Simulation summary

Formula	Symmetry	Functional	Result
InB3N3P	Amm2, No. 38	HSEsol	density of states N(E) averaged over approximately EF ± 0.2 eV 0.214 states/eV per atom
Sn2CaSe3	Immm, No. 71	SCAN	formation energy per atom -0.97 eV per atom